Computed values

hexagonal LaIrZn (space group #187), +1.6% uniaxial strain along [1-100] by r2SCAN (remark: without LO-TO splitting) => highest Γ-point phonon frequency 221 1/cm